Relaxed structures from a DFT study of Co(Me-amd)2 adsorbed on Co/Si-terminated CoSi(100) precovered with 14.1 Si per nm²

They can include metastable forms and reference structures, such as a clean host or a free molecule. Learned potentials proposed many of the starting structures, and made any amorphous part.

A slab (C8Co65H18N4Si86), relaxed in rev-vdW-DF2 with the first 64 atoms held:
181
Lattice="12.4992 0 0 0 12.4992 0 0 0 27.5" pbc="T T F"
Co 0 2.219 6
Co 6.25 2.219 6
Co 3.125 5.344 6
Co 9.374 5.344 6
Co 0 8.469 6
Co 6.25 8.469 6
Co 3.125 11.594 6
Co 9.374 11.594 6
Si 0.983 0 6.055
Si 7.232 0 6.055
Si 4.107 3.125 6.055
Si 10.357 3.125 6.055
Si 0.983 6.25 6.055
Si 7.232 6.25 6.055
Si 4.107 9.374 6.055
Si 10.357 9.374 6.055
Si 4.687 0.58 6.874
Si 10.937 0.58 6.874
Co 2.468 1.562 6.929
Co 8.718 1.562 6.929
Si 1.562 3.704 6.874
Si 7.812 3.704 6.874
Co 5.593 4.687 6.929
Co 11.842 4.687 6.929
Si 4.687 6.829 6.874
Si 10.937 6.829 6.874
Co 2.468 7.812 6.929
Co 8.718 7.812 6.929
Si 1.562 9.954 6.874
Si 7.812 9.954 6.874
Co 5.593 10.937 6.929
Co 11.842 10.937 6.929
Co 4.687 2.468 8.21
Co 10.937 2.468 8.21
Co 1.562 5.593 8.21
Co 7.812 5.593 8.21
Co 4.687 8.718 8.21
Co 10.937 8.718 8.21
Co 1.562 11.842 8.21
Co 7.812 11.842 8.21
Si 0.58 1.562 8.264
Si 6.829 1.562 8.264
Si 3.704 4.687 8.264
Si 9.954 4.687 8.264
Si 0.58 7.812 8.264
Si 6.829 7.812 8.264
Si 3.704 10.937 8.264
Si 9.954 10.937 8.264
Co 5.344 0 9.138
Co 11.594 0 9.138
Si 3.125 0.983 9.084
Si 9.374 0.983 9.084
Co 2.219 3.125 9.138
Co 8.469 3.125 9.138
Si 0 4.107 9.084
Si 6.25 4.107 9.084
Co 5.344 6.25 9.138
Co 11.594 6.25 9.138
Si 3.125 7.232 9.084
Si 9.374 7.232 9.084
Co 2.219 9.374 9.138
Co 8.469 9.374 9.138
Si 0 10.357 9.084
Si 6.25 10.357 9.084
Co 0.016 2.217 10.415
Co 6.26 2.23 10.41
Co 3.123 5.339 10.439
Co 9.39 5.351 10.432
Co 0.011 8.466 10.42
Co 6.255 8.462 10.423
Co 3.111 11.575 10.428
Co 9.386 11.591 10.437
Si 10.369 3.15 10.478
Si 4.107 3.154 10.453
Si 0.97 6.233 10.501
Si 7.243 6.256 10.504
Si 4.111 9.373 10.487
Si 10.363 9.395 10.487
Si 0.965 12.478 10.499
Si 7.25 12.493 10.487
Si 4.696 0.578 11.256
Si 10.943 0.56 11.31
Co 2.468 1.534 11.302
Co 8.724 1.57 11.311
Si 1.573 3.678 11.3
Si 7.824 3.745 11.268
Si 4.694 6.831 11.269
Si 10.947 6.823 11.307
Co 2.468 7.788 11.329
Co 8.707 7.826 11.335
Si 1.56 9.932 11.301
Si 7.812 9.98 11.283
Co 5.601 10.955 11.337
Co 5.592 4.73 11.379
Co 11.847 4.697 11.408
Co 11.838 10.94 11.401
Co 4.703 2.447 12.548
Co 10.949 2.444 12.564
Co 4.708 8.643 12.618
Co 10.959 8.707 12.591
Si 0.583 1.582 12.733
Si 6.84 1.585 12.663
Co 1.57 5.522 12.685
Co 7.85 5.611 12.701
Si 0.589 7.853 12.745
Si 3.717 10.967 12.692
Co 1.531 11.767 12.692
Co 7.868 11.873 12.716
Si 3.717 4.657 12.771
Si 6.823 7.778 12.802
Si 10.009 4.695 12.862
Si 10.009 10.941 12.878
Si 3.103 0.843 13.397
Co 8.409 3.128 13.448
Si 3.133 7.099 13.429
Si 9.386 1.008 13.491
Co 2.284 3.009 13.509
Si 6.274 3.981 13.477
Si 9.387 7.247 13.465
Co 2.312 9.307 13.535
Co 8.397 9.38 13.48
Si 6.262 10.283 13.455
Co 5.346 0.086 13.621
Si 0.032 3.9 13.584
Co 11.585 0.039 13.727
Co 11.593 6.3 13.706
Si 12.487 10.189 13.662
Co 5.358 6.161 13.905
Si 4.699 2.097 14.845
Si 1.084 6.054 14.88
Si 4.323 9.907 14.903
Si 1.122 12.496 14.905
Si 7.185 0.141 14.985
Si 8.578 4.486 15.197
Si 8.488 10.676 15.312
Si 7.111 6.319 15.433
Si 4.542 4.613 15.489
Si 10.861 1.316 15.605
Si 2.452 1.82 15.65
Si 8.55 2.046 15.619
Si 4.569 7.511 15.568
Si 10.881 7.596 15.56
Si 2.261 7.946 15.579
Si 8.552 8.257 15.589
Si 1.85 10.278 15.612
Si 10.768 5.256 15.713
Si 10.706 11.484 15.688
Si 12.124 3.361 15.916
Si 1.98 4.109 15.972
Si 12.061 9.632 16.083
N 5.397 4.86 17.119
C 6.257 6.094 17.192
N 5.167 7.135 17.281
Co 3.76 5.824 17.509
H 5.08 2.874 17.706
H 6.787 3.355 17.679
C 5.768 3.698 17.935
N 2.287 4.479 17.875
H 6.264 8.821 17.973
H 4.494 8.966 18.047
H 7.962 5.301 18.24
C 5.334 8.272 18.198
H 3.045 2.557 18.274
N 2.203 6.634 18.301
C 7.224 6.109 18.357
H 7.782 7.056 18.365
H 0.736 8.166 18.375
C 1.536 5.529 18.456
H 2.413 8.697 18.596
C 2.395 3.301 18.75
H 12.029 6.148 18.844
C 1.706 7.894 18.83
H 1.411 2.824 18.9
H 12.279 4.388 18.913
H 5.711 3.921 19.012
C 0.231 5.358 19.156
H 5.343 7.943 19.248
H 6.722 5.986 19.332
H 2.817 3.587 19.727
H 1.577 7.83 19.923
H 0.353 5.431 20.251

A slab (C8Co65H18N4Si86), relaxed in rev-vdW-DF2 with the first 64 atoms held:
181
Lattice="12.4992 0 0 0 12.4992 0 0 0 27.5" pbc="T T F"
Co 0 2.219 6
Co 6.25 2.219 6
Co 3.125 5.344 6
Co 9.374 5.344 6
Co 0 8.469 6
Co 6.25 8.469 6
Co 3.125 11.594 6
Co 9.374 11.594 6
Si 0.983 0 6.055
Si 7.232 0 6.055
Si 4.107 3.125 6.055
Si 10.357 3.125 6.055
Si 0.983 6.25 6.055
Si 7.232 6.25 6.055
Si 4.107 9.374 6.055
Si 10.357 9.374 6.055
Si 4.687 0.58 6.874
Si 10.937 0.58 6.874
Co 2.468 1.562 6.929
Co 8.718 1.562 6.929
Si 1.562 3.704 6.874
Si 7.812 3.704 6.874
Co 5.593 4.687 6.929
Co 11.842 4.687 6.929
Si 4.687 6.829 6.874
Si 10.937 6.829 6.874
Co 2.468 7.812 6.929
Co 8.718 7.812 6.929
Si 1.562 9.954 6.874
Si 7.812 9.954 6.874
Co 5.593 10.937 6.929
Co 11.842 10.937 6.929
Co 4.687 2.468 8.21
Co 10.937 2.468 8.21
Co 1.562 5.593 8.21
Co 7.812 5.593 8.21
Co 4.687 8.718 8.21
Co 10.937 8.718 8.21
Co 1.562 11.842 8.21
Co 7.812 11.842 8.21
Si 0.58 1.562 8.264
Si 6.829 1.562 8.264
Si 3.704 4.687 8.264
Si 9.954 4.687 8.264
Si 0.58 7.812 8.264
Si 6.829 7.812 8.264
Si 3.704 10.937 8.264
Si 9.954 10.937 8.264
Co 5.344 0 9.138
Co 11.594 0 9.138
Si 3.125 0.983 9.084
Si 9.374 0.983 9.084
Co 2.219 3.125 9.138
Co 8.469 3.125 9.138
Si 0 4.107 9.084
Si 6.25 4.107 9.084
Co 5.344 6.25 9.138
Co 11.594 6.25 9.138
Si 3.125 7.232 9.084
Si 9.374 7.232 9.084
Co 2.219 9.374 9.138
Co 8.469 9.374 9.138
Si 0 10.357 9.084
Si 6.25 10.357 9.084
Co 0.004 2.216 10.428
Co 6.255 2.211 10.419
Co 3.117 5.34 10.423
Co 9.381 5.339 10.442
Co 0.017 8.467 10.427
Co 6.264 8.461 10.425
Co 3.108 11.583 10.431
Co 9.387 11.592 10.444
Si 4.106 3.117 10.461
Si 10.363 3.139 10.486
Si 7.252 6.243 10.496
Si 0.972 6.255 10.485
Si 4.114 9.367 10.469
Si 10.369 9.394 10.495
Si 0.955 12.492 10.5
Si 7.25 12.493 10.492
Si 4.688 0.564 11.264
Si 10.937 0.573 11.323
Co 2.445 1.568 11.321
Co 8.721 1.575 11.333
Si 1.549 3.716 11.28
Si 7.818 3.741 11.275
Co 5.601 4.692 11.338
Si 4.702 6.815 11.261
Si 10.944 6.826 11.296
Co 2.474 7.814 11.333
Co 8.736 7.814 11.339
Si 1.556 9.943 11.297
Si 7.836 9.984 11.28
Co 5.606 10.944 11.334
Co 11.841 4.713 11.378
Co 11.826 10.944 11.417
Co 4.685 2.379 12.595
Co 10.95 2.473 12.623
Si 3.694 4.677 12.635
Co 4.723 8.614 12.618
Co 10.976 8.675 12.609
Si 3.7 10.934 12.645
Si 6.814 1.553 12.702
Co 1.548 5.578 12.672
Si 0.598 7.849 12.749
Si 6.852 7.797 12.708
Co 1.515 11.775 12.679
Co 7.845 11.874 12.733
Si 0.563 1.606 12.764
Si 10 4.674 12.818
Co 7.863 5.628 12.76
Si 10.001 10.939 12.89
Si 3.042 0.835 13.391
Si 6.255 3.967 13.431
Si 3.092 7.096 13.422
Si 6.289 10.231 13.426
Si 9.369 1.001 13.501
Co 2.274 3.097 13.531
Co 8.382 3.12 13.478
Si 0.03 3.998 13.529
Si 9.416 7.234 13.515
Co 8.416 9.361 13.487
Co 2.339 9.335 13.574
Si 0.004 10.19 13.634
Co 11.559 0.057 13.742
Co 5.269 12.482 13.747
Co 5.325 6.175 13.767
Co 11.636 6.221 13.775
Si 1.164 6.141 14.948
Si 1.088 12.463 14.905
Si 7.179 0.072 15.004
Si 4.523 1.924 14.99
Si 4.143 4.368 15.017
Si 7.257 6.311 15.034
Si 4.721 8.07 15.004
Si 4.311 10.542 15.009
Si 8.627 4.385 15.301
Si 8.497 10.635 15.323
Si 2.107 2.004 15.538
Si 10.829 1.305 15.614
Si 8.5 1.981 15.634
Si 2.405 8.033 15.628
Si 10.928 5.069 15.711
Si 10.898 7.455 15.653
Si 8.574 8.221 15.655
Si 1.806 10.287 15.678
Si 10.686 11.478 15.733
Si 12.018 9.58 15.954
Si 2.163 4.611 16.464
Si 11.979 3.155 16.754
Co 1.541 2.777 17.448
H 9.538 4.259 18.014
N 2.756 5.278 18.086
H 4.044 1.149 18.159
H 1.718 7.085 18.236
H 5.302 2.368 18.434
N 11.177 3.03 18.415
N 3.288 3.08 18.418
H 3.478 7.282 18.377
C 2.631 6.623 18.636
C 4.283 2.059 18.725
C 3.552 4.34 18.687
H 9.094 2.746 18.828
C 9.86 3.539 18.777
H 5.644 4.714 18.865
H 2.079 0.435 19.036
N 0.608 1.914 18.953
C 11.861 2.22 19.262
C 4.742 4.758 19.503
C 1.305 0.862 19.686
H 9.892 4.075 19.74
H 2.529 6.584 19.733
H 4.29 1.802 19.8
H 4.649 5.785 19.869
H 0.638 0.034 19.972
H 10.414 0.937 20.197
H 4.905 4.086 20.356
C 11.163 1.694 20.485
H 1.804 1.25 20.593
H 10.623 2.5 20.999
H 11.862 1.242 21.194

A slab (C8Co65H18N4Si86), relaxed in rev-vdW-DF2 with the first 64 atoms held:
181
Lattice="12.4992 0 0 0 12.4992 0 0 0 27.5" pbc="T T F"
Co 0 2.219 6
Co 6.25 2.219 6
Co 3.125 5.344 6
Co 9.374 5.344 6
Co 0 8.469 6
Co 6.25 8.469 6
Co 3.125 11.594 6
Co 9.374 11.594 6
Si 0.983 0 6.055
Si 7.232 0 6.055
Si 4.107 3.125 6.055
Si 10.357 3.125 6.055
Si 0.983 6.25 6.055
Si 7.232 6.25 6.055
Si 4.107 9.374 6.055
Si 10.357 9.374 6.055
Si 4.687 0.58 6.874
Si 10.937 0.58 6.874
Co 2.468 1.562 6.929
Co 8.718 1.562 6.929
Si 1.562 3.704 6.874
Si 7.812 3.704 6.874
Co 5.593 4.687 6.929
Co 11.842 4.687 6.929
Si 4.687 6.829 6.874
Si 10.937 6.829 6.874
Co 2.468 7.812 6.929
Co 8.718 7.812 6.929
Si 1.562 9.954 6.874
Si 7.812 9.954 6.874
Co 5.593 10.937 6.929
Co 11.842 10.937 6.929
Co 4.687 2.468 8.21
Co 10.937 2.468 8.21
Co 1.562 5.593 8.21
Co 7.812 5.593 8.21
Co 4.687 8.718 8.21
Co 10.937 8.718 8.21
Co 1.562 11.842 8.21
Co 7.812 11.842 8.21
Si 0.58 1.562 8.264
Si 6.829 1.562 8.264
Si 3.704 4.687 8.264
Si 9.954 4.687 8.264
Si 0.58 7.812 8.264
Si 6.829 7.812 8.264
Si 3.704 10.937 8.264
Si 9.954 10.937 8.264
Co 5.344 0 9.138
Co 11.594 0 9.138
Si 3.125 0.983 9.084
Si 9.374 0.983 9.084
Co 2.219 3.125 9.138
Co 8.469 3.125 9.138
Si 0 4.107 9.084
Si 6.25 4.107 9.084
Co 5.344 6.25 9.138
Co 11.594 6.25 9.138
Si 3.125 7.232 9.084
Si 9.374 7.232 9.084
Co 2.219 9.374 9.138
Co 8.469 9.374 9.138
Si 0 10.357 9.084
Si 6.25 10.357 9.084
Co 0.019 2.219 10.425
Co 6.261 2.214 10.425
Co 3.111 5.344 10.435
Co 9.387 5.342 10.445
Co 0.009 8.459 10.431
Co 6.24 8.456 10.433
Co 3.125 11.585 10.421
Co 9.382 11.588 10.436
Si 0.977 0.008 10.471
Si 4.113 3.123 10.467
Si 10.37 3.145 10.491
Si 0.96 6.245 10.503
Si 7.248 6.243 10.493
Si 4.102 9.364 10.478
Si 10.365 9.383 10.479
Si 7.253 12.496 10.488
Si 4.704 0.567 11.266
Si 10.944 0.573 11.291
Co 2.478 1.565 11.33
Co 8.736 1.566 11.333
Si 1.564 3.691 11.296
Si 7.834 3.738 11.277
Co 5.6 4.701 11.334
Si 4.683 6.833 11.284
Si 10.942 6.817 11.318
Co 8.72 7.823 11.331
Si 1.547 9.954 11.283
Si 7.824 9.989 11.262
Co 5.607 10.941 11.326
Co 11.837 4.69 11.418
Co 2.441 7.826 11.357
Co 11.837 10.958 11.362
Co 4.717 2.386 12.618
Co 10.974 2.422 12.602
Co 10.948 8.716 12.615
Si 3.688 10.926 12.644
Co 1.551 11.817 12.622
Si 0.598 1.593 12.738
Si 6.849 1.556 12.694
Si 3.693 4.681 12.651
Co 1.523 5.52 12.687
Co 7.848 5.624 12.735
Si 6.812 7.802 12.702
Co 4.662 8.656 12.674
Co 7.873 11.879 12.742
Si 0.558 7.854 12.789
Si 9.999 10.922 12.807
Si 10.002 4.682 12.887
Si 3.096 0.833 13.421
Si 6.293 3.978 13.421
Si 3.027 7.096 13.438
Si 6.304 10.225 13.396
Si 9.411 0.987 13.509
Co 8.416 3.111 13.482
Si 9.374 7.243 13.493
Co 8.4 9.365 13.467
Si 0.003 10.259 13.513
Co 2.34 3.058 13.586
Si 0.006 3.919 13.622
Co 2.215 9.356 13.645
Co 5.299 6.207 13.721
Co 11.556 6.29 13.723
Co 5.351 12.436 13.712
Co 11.624 12.468 13.748
Si 1.065 6.132 14.898
Si 1.154 12.435 14.886
Si 7.266 0.068 15.008
Si 4.743 1.764 15.007
Si 4.316 4.218 14.992
Si 7.194 6.329 15.011
Si 4.392 10.457 14.969
Si 4.607 7.948 15.095
Si 8.503 4.386 15.316
Si 8.61 10.623 15.304
Si 10.874 1.193 15.642
Si 10.88 7.562 15.58
Si 8.537 8.227 15.632
Si 2.452 1.712 15.733
Si 8.564 1.973 15.652
Si 1.779 3.958 15.677
Si 10.689 5.234 15.739
Si 2.224 7.988 15.715
Si 2.086 10.466 15.743
Si 10.898 11.32 15.709
Si 11.996 3.309 15.941
Si 11.975 9.428 16.756
Co 1.563 9.223 17.437
H 5.221 9.385 17.994
H 1.328 0.292 18.183
H 9.591 10.435 18.213
H 4.558 7.787 18.395
N 11.212 9.132 18.381
H 2.235 6.603 18.553
N 3.184 9.332 18.631
H 12.326 11.945 18.626
N 0.637 7.93 18.684
C 4.537 8.849 18.686
H 9.136 8.831 18.822
N 1.522 10.739 18.75
C 9.92 9.607 18.856
C 0.897 12.03 18.87
C 11.907 8.169 19.068
C 2.782 10.498 19.125
C 1.395 6.809 19.227
H 4.062 12.212 19.213
H 0.792 5.889 19.305
H 4.965 8.92 19.703
H 10.358 6.859 19.772
H 9.995 9.996 19.886
C 3.634 11.46 19.899
H 0.972 12.432 19.897
H 1.817 7.05 20.219
C 11.208 7.435 20.174
H 4.467 10.95 20.398
H 11.88 6.75 20.698
H 3.045 12 20.652
H 10.801 8.145 20.908
